| crystal | space group | method | calculated band gap [eV] |
|---|---|---|---|
| orthorhombic In₅AlAs₄Sb₂ | Pmm2 | M11 | 4.3 |